[r2SCAN on HSE06 geometries] wurtzite GaN (space group #186), (V_Ga–S_N) defect complex, charge 0, spin 1, about C1 symmetry, nucleus: Ga with 4 N at 1.93 to 1.97 Å, 1.93 Å from the atom with the most spin: ⁶⁹Ga nuclear quadrupole coupling eQV_zz/h = 16.3 MHz, integrated spin magnetization in the atom's Voronoi volume = -0.007 electrons